Calculated properties

PBEsol predicts that a neutral F vacancy (site 2 of 3) in ZnInF5 (C2/c) (28-atom cell, from the pure elements) has a ΔEf of 4.51 eV.